DFT results

With r²SCAN, we obtain for intermetallic PtAl2 [Fm-3m, no. 225] (CaF2-type, under uniaxial tensile stress along [100]) a σ_true (tension, ε = 1%) of 0.97 GPa, a σ_true (tension, ε = 2.5%) of 2.31 GPa, a σ_true (tension, ε = 5%) of 4.41 GPa and a σ_true (tension, ε = 7.5%) of 6.41 GPa.
With GGA-PBEsol, we obtain for the iridium oxide IrO2 [P42/mnm, no. 136] (rutile-type structure, in tension along [100], other stresses relaxed) a σ_true (tension, ε = 15%) of 23.4 GPa, a σ_true (tension, ε = 17.5%) of 29.1 GPa, a σ_true (tension, ε = 20%) of 35.0 GPa, a σ_true (tension, ε = 22.5%) of 40.5 GPa, a σ_true (tension, ε = 25%) of 45.7 GPa and a σ_true (tension, ε = 27.5%) of 49.4 GPa.
With r²SCAN, we obtain for Cu [Fm-3m] (in uniaxial strain normal to (110), lateral lattice held) (remark: past the first instability in r2SCAN) a σ_true (tension, ε = 51%) of 22.4 GPa, a σ_true (tension, ε = 54%) of 22.3 GPa, a σ_true (tension, ε = 57%) of 22.2 GPa, a σ_true (tension, ε = 60%) of 22.1 GPa and a σ_true (tension, ε = 63%) of 21.9 GPa.
With RPBE, we obtain for SiC [P63mc, no. 186] (4H phase, stretched in the [10-10] direction, transverse and shear stresses relaxed) a σ_true (tension, ε = 15%) of 46.8 GPa, a σ_true (tension, ε = 17.5%) of 47.6 GPa, a σ_true (tension, ε = 18.8%) of 46.6 GPa and a σ_true (tension, ε = 20%) of 44.5 GPa.
Calculations on the lithium niobium oxide LiNbO3 [R3c, no. 161] (LiNbO3-type, uniaxial tension along [10-1-1], other stress components relaxed) with r²SCAN yield a σ_true (tension, ε = 1%) of 1.50 GPa, a σ_true (tension, ε = 2.5%) of 3.46 GPa, a σ_true (tension, ε = 5%) of 6.03 GPa, a σ_true (tension, ε = 7.5%) of 7.46 GPa, a σ_true (tension, ε = 8.8%) of 7.79 GPa and a σ_true (tension, ε = 10%) of 7.71 GPa.
Calculations on Ge [Fd-3m, no. 227] (under uniaxial tension along [221], all other stress components relaxed) with r²SCAN yield a σ_true (tension, ε = 15%) of 13.4 GPa, a σ_true (tension, ε = 17.5%) of 14.1 GPa, a σ_true (tension, ε = 20%) of 14.4 GPa, a σ_true (tension, ε = 22.5%) of 14.4 GPa, a σ_true (tension, ε = 25%) of 14.2 GPa and a σ_true (tension, ε = 27.5%) of 10.5 GPa.
With r²SCAN, we obtain for AuAl2 [Fm-3m] (fluorite-type structure, in tension along [100], other stresses relaxed) a σ_true (tension, ε = 1%) of 0.76 GPa, a σ_true (tension, ε = 2.5%) of 1.86 GPa, a σ_true (tension, ε = 5%) of 3.70 GPa, a σ_true (tension, ε = 7.5%) of 5.43 GPa, a σ_true (tension, ε = 10%) of 7.13 GPa and a σ_true (tension, ε = 12.5%) of 9.11 GPa.
Calculations on the lithium tantalum oxide LiTaO3 [R3c, no. 161] (LiNbO3-type, uniaxial tension along [10-11], other stress components relaxed) with r²SCAN yield a σ_true (tension, ε = 1%) of 2.32 GPa, a σ_true (tension, ε = 2.5%) of 5.66 GPa, a σ_true (tension, ε = 5%) of 10.4 GPa, a σ_true (tension, ε = 7.5%) of 13.4 GPa, a σ_true (tension, ε = 8.8%) of 13.6 GPa and a σ_true (tension, ε = 10%) of 13.7 GPa.